Calculated properties

Within MACE-MPA-0 (machine-learned potential), TiHfAlCuO6 (R3) is found to have an enthalpy of formation of -2.79 eV atom⁻¹.
Within GGA-PBEsol, Zn2CdMg3O6 (P3m1) is found to have an enthalpy of formation of -2.00 eV atom⁻¹.
As2Se3 (C2/m) was studied in rev-vdW-DF2, where its enthalpy of formation equals -0.13 eV atom⁻¹. In the lab, As2Se3 (phase not stated) shows a formation enthalpy of -102.6 kJ/mol.
Within PET-OMat-S+D3(BJ) (machine-learned potential), an atomically thin sheet of 1T-HfSe2 (P-3m1) (number of layers: 1) is found to have an enthalpy of formation of -1.24 eV atom⁻¹.
ordered Ba0.5Sr0.5Zr0.5Ti0.5O3 (Pmmm) was studied in optB88-vdW (remark: doubtful: it includes the strain energy of another functional's geometry), where its enthalpy of formation equals -3.62 eV atom⁻¹.
Mg3ZnO4 (Pmmm) was studied in LDA, where its enthalpy of formation equals -2.53 eV atom⁻¹.
ordered In0.5Ga0.25Al0.25Sb0.125As0.875 (Amm2) was studied in PBE+D3(BJ), where its enthalpy of formation equals -0.24 eV atom⁻¹.
WHfO5 (Pm) was studied in r²SCAN, where its enthalpy of formation equals -2.81 eV atom⁻¹.
Ba4BiSb (I4mm) was studied in LDA, where its enthalpy of formation equals -0.86 eV atom⁻¹.
Within PET-MAD-S 1.6 (machine-learned potential), a sheet of 2H-WTe2 (P63/mmc) (1 layer) (remark: doubtful: it includes the strain energy of another functional's geometry) is found to have an enthalpy of formation of -0.06 eV atom⁻¹.
Within rev-vdW-DF2, SnPb2O3 (P21/m) is found to have an enthalpy of formation of -1.32 eV atom⁻¹.
ordered Al0.125In0.875P0.375As0.25Sb0.375 (Pm) was studied in GGA-PBEsol, where its enthalpy of formation equals -0.14 eV atom⁻¹.
PtSnSe4 (P2/m) was studied in MACE-MPA-0 (machine-learned potential) (remark: doubtful: it includes the strain energy of another functional's geometry), where its enthalpy of formation equals -0.35 eV atom⁻¹.
ordered TiSn0.5Si0.5O4 (I-4m2) was studied in SevenNet-0+D3(BJ) (machine-learned potential), where its enthalpy of formation equals -2.44 eV atom⁻¹.
Mo8VTaGe3Si3 (C2) was studied in LDA (remark: doubtful: it includes the strain energy of another functional's geometry), where its enthalpy of formation equals -0.34 eV atom⁻¹.
Within WC, ordered AlP0.2As0.8 (R3m) (remark: doubtful: it includes the strain energy of another functional's geometry) is found to have an enthalpy of formation of -0.48 eV atom⁻¹.
Within r2SCAN+D3(BJ)-ATM, MoW2Ge6 (C222) is found to have an enthalpy of formation of 0.09 eV atom⁻¹.
PdPtS4 (P2/m) was studied in GGA-PBE (remark: doubtful: it includes the strain energy of another functional's geometry), where its enthalpy of formation equals -0.31 eV atom⁻¹.
Within PBE+D3(BJ), a sheet of Sn4S7Se (Cm) (1 layer) is found to have an enthalpy of formation of -0.43 eV atom⁻¹.
Within MACE-MPA-0 (machine-learned potential), NiPdGe2 (Pmc21) is found to have an enthalpy of formation of -0.37 eV atom⁻¹.
ordered Ga0.4Al0.6P (Cm) was studied in r²SCAN, where its enthalpy of formation equals -0.65 eV atom⁻¹.
PdSe2 (Pa-3) was studied in GGA-PBE, where its enthalpy of formation equals -0.25 eV atom⁻¹.
Within SevenNet-0+D3(BJ) (machine-learned potential), InAl2Ga3N6 (P31m) is found to have an enthalpy of formation of -0.82 eV atom⁻¹.
ordered Rb0.5Na0.5O3 (I222) was studied in SevenNet-l3i5 (machine-learned potential), where its enthalpy of formation equals -0.59 eV atom⁻¹.
HfTiTaN3 (P3m1) was studied in r²SCAN (remark: doubtful: it includes the strain energy of another functional's geometry), where its enthalpy of formation equals -1.59 eV atom⁻¹.
Ga2In2N3As (Cm) was studied in GGA-PBEsol, where its enthalpy of formation equals 0.02 eV atom⁻¹.
Within r²SCAN, MgCdZn2Si2O8 (C2) (remark: doubtful: it includes the strain energy of another functional's geometry) is found to have an enthalpy of formation of -2.39 eV atom⁻¹.
LiZn3 (P63/mmc) was studied in GGA-PBEsol, where its enthalpy of formation equals -0.16 eV atom⁻¹.
Within PET-MAD-S 1.6 (machine-learned potential), CsNaCl2 (R-3m) is found to have an enthalpy of formation of -2.13 eV atom⁻¹.
ordered Bi2Sn1.5Ge0.5O7 (R-3m) was studied in GGA-PBE, where its enthalpy of formation equals -1.47 eV atom⁻¹.
Ni3Cl5Br (Cm) was studied in vdW-DF2 (remark: doubtful: it includes the strain energy of another functional's geometry), where its enthalpy of formation equals -0.86 eV atom⁻¹.
Ca4Cl5F3 (P-43m) was studied in PET-MAD-S 1.6 (machine-learned potential), where its enthalpy of formation equals -3.11 eV atom⁻¹.